formula & case & theory & remark & enthalpy of the singlet transition state for step 1 of 2 relative to the separated reactants at 298 K [kJ/mol] \\
\hline
the gas-phase ligand exchange Ir(MeCp)(chd) + AlH3 → IrH(chd) + AlH2(MeCp) & chd: 1,3-cyclohexadiene & ωB97M-V//ωB97X-D3(BJ) & not checked against measurements & 29.1 \\
HfCl4 + SiH2Cl2 → HfHCl3 + SiHCl3 (gas-phase ligand exchange) & - & ωB97M-V//ωB97X-D3(BJ) & not checked against measurements; a lower saddle may exist & 96.4 \\